First-principles data

* monoclinic KRbLaYTeS3 (Pm): evGW@r²SCAN computed band gap 3.62 eV